Calculated properties

MgHfPt2Bi2(110) slab (space group I-42d), 6.8 Å slab | r²SCAN | electronic density of states near the Fermi level (within about 0.2 eV) 0.312 states/eV per atom
Ru5Ni3(11-20) slab (space group P-6m2), 4.0 Å slab | PBEsol | electronic density of states near the Fermi level (within about 0.2 eV) 1.810 states/eV per atom
Nb2Co7(001) slab (space group C2/m), 17.5 Å slab | HSE06 (remark: doubtful: the cells may be in different spin or electronic states, so their differences needn't come from the stated change) | electronic density of states near the Fermi level (within about 0.2 eV) 0.336 states/eV per atom | spin polarization near the Fermi level 22.20 %
La2Pt3NiIn2 (space group P3m1) | optB88-vdW | electronic density of states near the Fermi level (within about 0.2 eV) 0.502 states/eV per atom
Pt4NiAg(110) slab (space group P4/mmm), 3.9 Å slab | BEEF-vdW | electronic density of states near the Fermi level (within about 0.2 eV) 1.471 states/eV per atom | spin polarization near the Fermi level -21.68 % | maximum atom-resolved spin moment 0.768 μB
Hf6In2N (space group P-3m1), (0001) surface, 10.2 Å film | HSE06 | electronic density of states near the Fermi level (within about 0.2 eV) 0.773 states/eV per atom
VMo2CrN4(11-20) slab (space group P-6m2), 4.1 Å slab | mBEEF (remark: doubtful) | electronic density of states near the Fermi level (within about 0.2 eV) 0.575 states/eV per atom
Hf2GaN(11-20) slab (space group R3m), 4.8 Å slab | HSE06 | electronic density of states near the Fermi level (within about 0.2 eV) 0.463 states/eV per atom
Sc2RuSn(110) slab (space group P4/mmm), 4.5 Å slab | LDA | electronic density of states near the Fermi level (within about 0.2 eV) 0.739 states/eV per atom
Pt2AgZn2, (100) film, about 7 Å thick (on the ordered crystal's own axes), with Ni for the outermost Pt | r²SCAN | electronic density of states near the Fermi level (within about 0.2 eV) 0.406 states/eV per atom
WMoPd4 (space group P4/mmm), (101) surface, 10.6 Å film | r2SCAN-L | electronic density of states near the Fermi level (within about 0.2 eV) 0.769 states/eV per atom
MgZr3N4(100) slab (space group I4/mmm), 4.5 Å slab | HSE06 (remark: doubtful) | electronic density of states near the Fermi level (within about 0.2 eV) 0.292 states/eV per atom